Calculated properties

InGaP2 covered by a-Al2O3 by dielectric-dependent PBE0 (remark: a learned potential made the glass; this method failed its lab check) → calculated insulator band gap 7.250 eV
GaN covered by a-Be0.9Mg0.1O by dielectric-dependent PBE0 (remark: a learned potential made the glass) → calculated insulator band gap 7.919 eV
4H-SiC covered by a-HfO1.22N0.52 by dielectric-dependent PBE0 (remark: a learned potential made the glass) → calculated insulator band gap 4.310 eV
1L MoTe2 covered by a-Hf0.7Al0.3O1.13N0.48 by dielectric-dependent PBE0 (remark: a learned potential made the glass; this method failed its lab check) → calculated insulator band gap 4.575 eV